First-principles data

ωB97M(2)//PBE0-D3(BJ) run on the gas-phase reaction Ni(EtCp)2 → Ni(EtCp)(CH3) + cyclo[C(CH2)CHCHCHCH] (remark: the same calculation in ωB97M-V missed its lab check on main-group barriers; the saddle lies below the separated products; a bond opens before this saddle, over an unknown barrier) finished: ΔH‡(298 K), single step = 283.2 kJ/mol
PBE0-D3(BJ) run on gas-phase reaction SiMe3(NEt2) + HF → SiMe3F + HNEt2 (remark: not checked against measurements; the barrier from the reactants' complex may be much higher) finished: enthalpy of activation, ΔH‡, at T = 298 K for a single step, with separated reactants as the zero of enthalpy = 13.3 kJ/mol, entropy of the transition state relative to the separated reactants at 298 K and 1 bar, single step = -157 J/(mol K)